Calculated properties

Formula; Case; Theory; Remark; C_Q (e²qQ/h) of ⁶⁷Zn [MHz]
low-density a-InGaZnO4 (ρ = 5.24 g/cm³); "Zn atom (bonded to 3 O and 1 H; to 4 O without the defect; 1.81 Å from the defect) at an O vacancy holding two H (charge +2; as one H on metal and a hydroxyl; the missing O was bonded to 1 In, 1 Ga and 1 Zn; nearest metals Ga at 1.6 Å, Zn at 2.0 Å, Zn at 3.0 Å, In at 3.0 Å and In at 3.6 Å)"; LAK on r²SCAN geometries; "such values missed their lab check; a learned potential made the glass"; 29.0